We ran DFT (PBEsol) on AgCuAs2S2 (Pmn21) and found that its maximum first-shell Ag–neighbour separation r_max is 2.524 Å.
When ordered PbHf₀.₅Ti₀.₅O₃ (R3m, rhombohedral) is calculated with DFT (r2SCAN), the me* is 1.29 m₀.
We ran DFT (PBE) on Li2TaNbO6 (R-3) (+2.4% biaxial strain in the (0001) plane, other dimensions held) and found that its me* is 0.59 m₀.
We ran PBE+D3(BJ) on HfSSe (P2/m, monoclinic) (-3% biaxial strain in the (100) plane) (remark: without LO-TO splitting) and found that its top zone-centre optical mode is 322 1/cm.
When ordered Zr₀.₅Ti₀.₅S₂ (P-3m1, trigonal) (+2% biaxial strain in the (0001) plane) is calculated with PBE+D3(BJ), the a-axis lattice constant is 3.578 Å, the unit-cell edge length c is 11.11 Å, the density ρ is 3.605 g/cm^3, the mean nearest-neighbour distance is 2.502 Å, the d_min(Zr–first shell) is 2.544 Å and the maximum first-shell Zr–neighbour separation r_max is 2.544 Å.
We ran DFT (r2SCAN) on CdZnO2 (P3m1) (+1% biaxial strain in the (0001) plane) (remark: doubtful: it includes the strain energy of another functional's geometry) and found that its elastic strain energy is 5.871 meV atom⁻¹.
We ran DFT (PBE) on V₆CoNi (Pm-3, cubic) and found that its heat of formation is -0.18 eV per atom.
When Ga₂Te₃ (Cc, monoclinic) is calculated with HSE06@PBE, the theoretical minimum direct band gap is 1.174 eV.
When cubic In₂Ge₂O₇ (+3.6% biaxial strain in the (001) plane, other dimensions held) is calculated with DFT (r2SCAN), the mean in-plane stress σ∥ (positive = tensile) is 16.43 GPa.
We ran PBEsol+D3(BJ) on GaB₅N₃P₃ (Amm2, orthorhombic) and found that its electronic DOS in a window of about ±0.4 eV centered on the Fermi energy is 0.022 states/eV per atom.
We ran DFT (PBEsol) on Ga6InN7 (R-3m) and found that its me* is 0.22 m₀.
When ordered Sn₀.₅Si₀.₅C (P-4m2, tetragonal) (+1.6% uniaxial strain along [100], other dimensions held) is calculated with hybrid DFT (HSE06), the theoretical minimum direct band gap is 2.591 eV.
We ran MACE-MPA-0 (machine-learned potential) on Na4CuPdF8 (P-1) (+1.6% biaxial strain in the (100) plane) and found that its elastic strain energy is 1.128 meV atom⁻¹ and its mean in-plane stress σ∥ (positive = tensile) is 0.795 GPa.
When Cd₆S₅Se (P-3m1, trigonal) is calculated with DFT (PBEsol), the Hill-averaged shear modulus GH is 36.32 GPa, the Young's modulus (Voigt–Reuss–Hill average) is 94.99 GPa, the C11 is 128.2 GPa, the C12 is 57.84 GPa, the C13 is 60.82 GPa and the C33 is 125.3 GPa.
We ran MACE-MPA-0 (machine-learned potential) on Ta₂Si (I4/mcm, tetragonal) (+2% biaxial strain in the (100) plane) and found that its cell volume per atom is 16.5 Å^3/atom.
When SnGe₇Si₄ (P3m1, trigonal) (+1% biaxial strain in the (0001) plane) is calculated with DFT (PBEsol), the cell volume per atom is 23.2 Å^3/atom.